Computed values

r²SCAN+U shifted to the HSE06 gap gives Bi2NiScO6 [Pc] a static index of refraction (electronic only) of 3.00, a clamped-ion dielectric permittivity ε(∞) of 8.98, a 589 nm refractive index of 2.15, a static electronic birefringence of 0.300, a birefringence Δn at 589 nm of 0.249 and an E_onset (direct absorption, α = 1/μm) of 1.06 eV.
r²SCAN+rVV10 shifted to the HSE06 gap gives monoclinic C48H26S2 [C2, monoclinic] a static index of refraction (electronic only) of 2.06, a clamped-ion dielectric permittivity ε(∞) of 4.26, a 589 nm refractive index of 2.32, a static electronic birefringence of 0.596, a birefringence Δn at 589 nm of 0.963 and an E_onset (direct absorption, α = 1/μm) of 2.71 eV.
r²SCAN+rVV10 shifted to the HSE06 gap gives triclinic K4SnSiS6 [P1, triclinic] a static index of refraction (electronic only) of 1.96, a clamped-ion dielectric permittivity ε(∞) of 3.83, a 589 nm refractive index of 2.02, a static electronic birefringence of 0.116, a birefringence Δn at 589 nm of 0.136 and an Abbe number of 20.
r²SCAN+rVV10 shifted to the HSE06 gap gives triclinic C8H10CuN8O6 [P-1, triclinic] a static index of refraction (electronic only) of 1.75, a clamped-ion dielectric permittivity ε(∞) of 3.06, a 589 nm refractive index of 1.79, a static electronic birefringence of 0.251, a birefringence Δn at 589 nm of 0.267 and an Abbe number of 24.
r²SCAN+rVV10 shifted to the HSE06 gap gives triclinic C4H6O6 [P-1, triclinic] a static index of refraction (electronic only) of 1.61, a clamped-ion dielectric permittivity ε(∞) of 2.60, a 589 nm refractive index of 1.63, a static electronic birefringence of 0.121, a birefringence Δn at 589 nm of 0.125 and an Abbe number of 64.
r²SCAN+U shifted to the HSE06 gap predicts that K2ScCrO4 [P2/m] has a static index of refraction (electronic only) of 1.89, a clamped-ion dielectric permittivity ε(∞) of 3.59, a 589 nm refractive index of 1.93, a static electronic birefringence of 0.101, a birefringence Δn at 589 nm of 0.112 and an Abbe number of 38.
r²SCAN shifted to the HSE06 gap gives triclinic Ag2CuMgCl6 [P1, triclinic] a static index of refraction (electronic only) of 2.08, a clamped-ion dielectric permittivity ε(∞) of 4.32, a 589 nm refractive index of 2.41, a static electronic birefringence of 0.394, a birefringence Δn at 589 nm of 0.661 and an E_onset (direct absorption, α = 1/μm) of 1.99 eV.
Experimentally, La(OH)3 (P63/m) has a refractive index of 1.76 (at 589 nm). r²SCAN shifted to the HSE06 gap gives hexagonal La(OH)3 a static index of refraction (electronic only) of 1.74, a clamped-ion dielectric permittivity ε(∞) of 3.03, a 589 nm refractive index of 1.76, a static electronic birefringence of 0.022, a birefringence Δn at 589 nm of 0.026 and an Abbe number of 52.
r²SCAN+rVV10 shifted to the HSE06 gap gives monoclinic Cs2Au2ThSe4 [C2/m, monoclinic] a static index of refraction (electronic only) of 2.60, a clamped-ion dielectric permittivity ε(∞) of 6.74, a 589 nm refractive index of 2.94, a static electronic birefringence of 0.306, a birefringence Δn at 589 nm of 0.416 and an E_onset (direct absorption, α = 1/μm) of 1.79 eV.
r²SCAN shifted to the HSE06 gap gives trigonal Rb3ErNb2O8 [P-3m1, trigonal] a static index of refraction (electronic only) of 1.78, a clamped-ion dielectric permittivity ε(∞) of 3.16, a 589 nm refractive index of 1.81, a static electronic birefringence of 0.058, a birefringence Δn at 589 nm of 0.061 and an Abbe number of 41.
r²SCAN+rVV10 shifted to the HSE06 gap gives monoclinic TlHgBr3 [P2_1/m, monoclinic] a static index of refraction (electronic only) of 2.16, a clamped-ion dielectric permittivity ε(∞) of 4.66, a 589 nm refractive index of 2.28, a static electronic birefringence of 0.207, a birefringence Δn at 589 nm of 0.232 and an Abbe number of 12.
r²SCAN+rVV10 shifted to the HSE06 gap predicts that Rb3NaPa2Te6 [C2/m] has a static index of refraction (electronic only) of 2.24, a clamped-ion dielectric permittivity ε(∞) of 5.01, a 589 nm refractive index of 2.36, a static electronic birefringence of 0.108, a birefringence Δn at 589 nm of 0.145 and an E_onset (direct absorption, α = 1/μm) of 2.92 eV.